Calculated properties

[PBEsol] Al2As3B (P3m1, #156), pressurized to 3 GPa: min. optical phonon freq. at Γ (imag. as negative) = 56.96 cm⁻¹, Tr(κ_L)/3 at 300 K = 31.09 W m⁻¹ K⁻¹, lattice thermal conductivity perpendicular to the c axis at 300 K = 34.18 W m⁻¹ K⁻¹, κ_ph ∥ c at 300 K = 24.91 W m⁻¹ K⁻¹, average κ_L at 300 K (isotopically pure) = 31.29 W m⁻¹ K⁻¹
[LDA] Ca2OPo (P4/nmm, #129): bulk modulus K = 62 GPa